Simulation summary

When a substitutional zinc impurity at the yttrium site (Zn_{Y}) in cubic Y2O3 (charge 0, spin 1/2, on the Y site with 6 O at a mean 2.28 Å, about C1 symmetry, nucleus: O with 1 Zn at 2.21 Å and 3 Y at 2.26 to 2.35 Å, 3.08 Å from the atom with the most spin, mean of 2 alike) is calculated with r²SCAN on HSE06 geometries (remark: a lower, rearranged state exists), the ¹⁷O quadrupole coupling constant is -2.95 MHz and the Voronoi spin population of the atom is 0.039 electrons.
We ran LAK on r²SCAN geometries on an O atom (bonded to 1 In and 2 Zn at 1.86 to 2.03 Å) in amorphous indium gallium zinc oxide with an atomic ratio of In:Ga:Zn = 5:1:6 (defect-free, quenched sample 5) (remark: such values missed their lab check; a learned potential made the glass) and found that its ¹⁷O NMR quadrupolar coupling parameter C_Q is 3.78 MHz.
When the reaction O-H* + Ti(C5Me5)(OMe)3 → O-Ti(C5Me5)(OMe)2* + MeOH (first ligand exchange) on hydroxylated Al2O3(0001) of the α phase, with 15.3 bridging OH groups per nm² (1.37 nm² cell) is calculated with r²SCAN+rVV10 (remark: other bonds change too), the Ti–O interatomic distance for the new bond in the product structure is 1.79 Å.
We ran r²SCAN on an O atom (bonded to 3 In and 1 Zn; 3.42 Å from the defect) at an O vacancy (charge 0; the missing O was bonded to 4 In; nearest metals In at 1.8 Å, In at 2.1 Å, In at 2.2 Å, In at 2.8 Å and In at 3.5 Å) in amorphous indium gallium zinc oxide with an atomic ratio of In:Ga:Zn = 4:1:1 (remark: such values missed their lab check; a learned potential made the glass; includes a lasting rearrangement of the glass) and found that its ¹⁷O NMR quadrupolar coupling parameter C_Q is 1.83 MHz and its electric-field-gradient (EFG) asymmetry η is 0.41.
We ran rev-vdW-DF2 on the reaction Al(CH3)2(Cp)* → Al(CH3)(Cp)* + CH3* on Al-terminated NiAl(100) (remark: this method missed its lab check; an adsorbate's ring lies on the surface, and has nearly left its metal) and found that its barrier height from the adsorbed reactant to the transition state is 0.49 eV.
When the reaction H2* → 2 H* on Al-terminated Al3Ti(110) precovered with 21.4 H per nm² (1.4 nm² cell) is calculated with harmonic transition-state theory on optB88-vdW//rev-vdW-DF2 (remark: the same calculation in rev-vdW-DF2 missed its lab check on clean surfaces' barriers; the barrier may be too high, as the path starts above the reactants' lowest state; the layer rearranges into a higher form than its reference, and a lower one may exist; DFT didn't follow the whole path), the log10 of the forward rate coefficient in s⁻¹ at 200 °C is -6.1, the log10 of the forward rate coefficient in s⁻¹ at 300 °C is -3.3, the log10 of the forward rate coefficient in s⁻¹ at 400 °C is -1.3 and the log10(reaction probability per collision from the gas) at 300 °C, site blocking by the layer ignored is -15.5.
When a freestanding HfO2 membrane with (001) faces and 6 cation layers, derived from the polar oIII polymorph (Pca2_1) (polar axis c, 1×2 cell, with 2 × (OH⁻ added on the positive face and H⁺ added on the negative face), doped with 2 Sm for Hf and 1 O vacancy per 52 Å² cell, dopants in the outermost cation layer at the polarization's negative face) is calculated with PBEsol on r²SCAN+rVV10 geometries (remark: the same calculation in r2SCAN+rVV10 missed its lab check; the doped film is only metastable with the dopants in the middle; includes a rearrangement of a face with the dopants in the middle), the segregation energy from the film center, negative if favorable is -0.423 eV per Sm.
When a surface O atom (bonded to O and 2 In; 1.2 Å below the adsorbate-free surface's top heavy atom) beside reacted F2 (split into 2 × F (on In)) on clean (111) facet of bixbyite-structured In2O3 (coverage 0.56 per nm²) is calculated with PBEsol ΔSCF on r²SCAN+rVV10 geometries (remark: its lab check passed, but had no case like this; other products may be lower; less sure, as electrons probably drifted into a level that the hole pulls down), the O 1s BE (vs. E_vac of the adsorbate-free surface, one-point calibration to experiment) is 537.52 eV and the XPS chemical shift of O 1s from the substrate component is 2.42 eV.
When the reactant complex of the gas-phase insertion NiCl2 + SiHCl → Ni(SiHCl2)Cl (triplet) is calculated with PBE0-D3(BJ)//ωB97X-D3(BJ) (remark: not checked against measurements), the enthalpy relative to the separated reactants at 298 K is -118.5 kJ/mol.
When randomly placed S atoms on Ir sites in Ir (space group Fm-3m) (5.8 per 100 lattice sites) is calculated with GGA-PBEsol (remark: not fully relaxed), the crystal density is 21.4 g/cm³ and the volume dilatation referred to a perfect lattice of as many sites (uncertain by no less than 0.5 percentage points) is 0.8 %.
When Cu on Hf's site in HfSiO4 (space group I41/amd) (charge +1, spin 2, about C1 symmetry) is calculated with HSE (remark: a lower, rearranged state exists), the total spin-up minus spin-down population of the Cu atoms is 1.07 electrons, the total spin-up minus spin-down population of the Hf atoms is -0.02 electrons, the total spin-up minus spin-down population of the O atoms is 2.97 electrons and the total spin-up minus spin-down population of the Si atoms is -0.02 electrons.
When Sn_Pd in a-Pd80Si20 (mean over sites) is calculated with r²SCAN (remark: not checked against measurements; a learned potential made the glass; some hops differ from the host atom's; sites were chosen for an easy hop of the host's atom), the dopant–vacancy pair binding energy, adjacent Pd vacancy, positive if attractive is 0.26 eV.